Calculated properties

InSr$_{2}$KBr$_{6}$ (R3), neutral K on the Sr site (site 2 of 2), 30-atom cell by DFT (PBEsol) → mean radial shift ⟨Δr⟩ of the defect's first neighbours (negative if inward) 0.203 Å, displacement d$_{max}$ of the most displaced host atom 0.627 Å
Ir$_{3}$MoO$_{8}$ (R-3), neutral vacant O site (next to 2 Ir and 1 Mo), 24-atom cell by r2SCAN meta-GGA → mean radial shift ⟨Δr⟩ of the defect's first neighbours (negative if inward) -0.037 Å, displacement d$_{max}$ of the most displaced host atom 0.193 Å
FeMo$_{4}$Ta$_{5}$ (P4/mmm), neutral vacant Mo site (8-fold site), 40-atom cell by r2SCAN meta-GGA → mean radial shift ⟨Δr⟩ of the defect's first neighbours (negative if inward) -0.020 Å, displacement d$_{max}$ of the most displaced host atom 0.028 Å
MoNb$_{7}$ (P4/mmm), neutral vacant Nb site (site 3 of 4), 32-atom cell by r2SCAN meta-GGA → mean radial shift ⟨Δr⟩ of the defect's first neighbours (negative if inward) -0.038 Å, displacement d$_{max}$ of the most displaced host atom 0.053 Å
Pb$_{7}$Se$_{2}$Te$_{5}$ (P-1), neutral vacant Te site (site 1 of 3), 28-atom cell by DFT (PBEsol) → mean radial shift ⟨Δr⟩ of the defect's first neighbours (negative if inward) -0.132 Å, displacement d$_{max}$ of the most displaced host atom 0.269 Å
BaTeSe (Imm2), neutral vacant Ba site (next to 3 Se and 4 Te), 36-atom cell by r2SCAN meta-GGA → mean radial shift ⟨Δr⟩ of the defect's first neighbours (negative if inward) 0.053 Å, displacement d$_{max}$ of the most displaced host atom 0.324 Å
La$_{3}$PSe$_{2}$ (Immm), neutral P on the Se site, 30-atom cell by r2SCAN meta-GGA → mean radial shift ⟨Δr⟩ of the defect's first neighbours (negative if inward) -0.089 Å, displacement d$_{max}$ of the most displaced host atom 0.098 Å
La4Te7 (Cmm2), neutral La vacancy, 33-atom cell by r2SCAN meta-GGA → mean radial shift ⟨Δr⟩ of the defect's first neighbours (negative if inward) -0.004 Å, displacement d$_{max}$ of the most displaced host atom 0.250 Å
ordered In$_{0.5}$Ga$_{0.5}$F$_{3}$ (P-31c), neutral Ga on the In site, 48-atom cell by r2SCAN meta-GGA → mean radial shift ⟨Δr⟩ of the defect's first neighbours (negative if inward) -0.166 Å, displacement d$_{max}$ of the most displaced host atom 0.169 Å
Al$_{2}$ZnPt$_{5}$ (Cmmm), neutral vacant Zn site, 32-atom cell by r2SCAN meta-GGA → mean radial shift ⟨Δr⟩ of the defect's first neighbours (negative if inward) -0.053 Å, displacement d$_{max}$ of the most displaced host atom 0.079 Å
Mo$_{5}$WTa (I4mm), neutral Ta on the Mo site (site 5 of 5), 35-atom cell by r2SCAN meta-GGA (remark: doubtful: the result may have an error that comes from the set-up or the analysis) → mean radial shift ⟨Δr⟩ of the defect's first neighbours (negative if inward) 0.012 Å
Pu2O2S (P-3m1), neutral O vacancy, 30-atom cell by DFT (PBEsol) → mean radial shift ⟨Δr⟩ of the defect's first neighbours (negative if inward) 0.100 Å, displacement d$_{max}$ of the most displaced host atom 0.119 Å